First-principles data

triclinic C6H10N4O8S2Zn (P-1, #2); r2SCAN+rVV10; NN O–H separation 0.97 angstrom; NN N–H separation 1.02 angstrom; NN C–H separation 1.08 angstrom; NN C–N separation 1.33 angstrom; distance between nearest carbon atoms 1.39 angstrom; NN O–S separation 1.45 angstrom
orthorhombic Cu2CoO3 (copper cobalt oxide) (Pmmn, #59); r2SCAN+U; NN Cu–O separation 1.91 angstrom; NN Co–O separation 2.03 angstrom
monoclinic BaSc2F8 (barium scandium fluoride) (C2/m, #12); r2SCAN; NN Sc–F separation 2.11 angstrom; NN Ba–F separation 2.71 angstrom
trigonal Ga4V2O9 (gallium vanadium oxide) (P-3c1, #165); r2SCAN+U; NN Ga–O separation 1.93 angstrom; NN V–O separation 1.97 angstrom
orthorhombic LaScS3 (lanthanum scandium sulfide) (Pnma, #62); r2SCAN; NN Sc–S separation 2.54 angstrom; NN La–S separation 2.88 angstrom
Ba2NiTeO6 (R-3m); r2SCAN+U; NN Te–O separation 1.93 angstrom; NN Ni–O separation 2.03 angstrom; NN Ba–O separation 2.85 angstrom
Zr3SnO8 (P-43m); r2SCAN; NN Sn–O separation 1.97 angstrom; NN Zr–O separation 2.13 angstrom
NaLiSi2O5·2H2O (C2/c); r2SCAN; NN H–O separation 0.97 angstrom; NN Si–O separation 1.59 angstrom; NN Li–O separation 1.97 angstrom; NN Na–O separation 2.32 angstrom
monoclinic CaCr2F10 (calcium chromium fluoride) (C2, #5); r2SCAN+U; NN Cr–F separation 1.73 angstrom; NN Ca–F separation 2.23 angstrom
trigonal FeGaIrO6 (iron gallium iridium oxide) (P-31c, #163); r2SCAN+U; NN Ir–O separation 1.93 angstrom; NN Ga–O separation 1.96 angstrom; NN Fe–O separation 2.04 angstrom
tetragonal Pr2Ti2O5S2 (I4/mmm, #139); r2SCAN; NN Ti–O separation 1.79 angstrom; NN Pr–O separation 2.53 angstrom; NN Pr–S separation 2.87 angstrom
monoclinic Na3In(PO4)2 (C2/m, #12); r2SCAN; NN P–O separation 1.51 angstrom; NN In–O separation 2.14 angstrom; NN Na–O separation 2.26 angstrom